DFT results

Calculations on Mn$_{3}$RhN [Pm$\bar{3}$m, #221] (at 3 GPa) with PBE yield a lowest optical phonon at the zone centre (negative if imaginary) of -106.5 cm⁻¹.